compound & space group & system & method & result & measured \\
\hline
LiCdF3 & Pm-3m, cubic & - & PET-MAD-S 1.6 (machine-learned potential) & lowest q = 0 optical phonon frequency ν_opt (minus sign if imaginary) -240.9 cm-1 & - \\
PbSrRu2O6 & Imm2, orthorhombic & - & GGA-PBEsol & net spin moment 0.31 μ_B/atom & - \\
LuTaO4 & P-4m2 & at 4.5 GPa & PBE0@PBE & theoretical lowest direct bandgap 5.891 eV & - \\
rocksalt BP & - & - & r2SCAN meta-GGA & theoretical Eg 0.00 eV & BP (adamantine, F-43m): band gap 2.0 eV (300 K) \\